{"formula": "gas-phase reaction GaMe2(OtBu) → GaMe2 + OtBu", "xc": "PBE0-D3(BJ)", "remark": "not checked against measurements", "bond dissociation enthalpy at 298 K [kJ/mol]": 382.8, "reaction entropy at 298 K and 1 bar [J/(mol K)]": 180}